Computed values

amorphous HfO₂ with 6.7 F/nm², ligand transfer F* + Hhfac → hfac* + HF, which hands hfac to a top Hf atom (originally bonded to 5 F and 1 O), simulation cell with a 1.19 nm² cross-section parallel to the surface / r²SCAN+rVV10 (remark: one patch of a glass that a learned potential made; the surface is metastable, as it has a lower form) / Bader charge of the reacting Hf atom at the transition state 2.83 e / Bader charge of the reacting F atom at the transition state -0.74 e / Bader charge of the reacting H atom at the transition state 0.74 e